DFT results

* stibnite antimony trisulfide, substitutional Ag impurity at the Sb site, 4c site, 6-fold coordinated by sulfur, average site–S distance 2.84 Å: DD-RSH-CAM distance from the Ag atom to its nearest neighbour, S (charge -2) 2.60 Å, displacement of the Ag atom from the lattice site (charge -2) 0.58 Å, distance from the Ag atom to its nearest neighbour, S (charge -4) 2.60 Å, displacement of the Ag atom from the lattice site (charge -4) 0.46 Å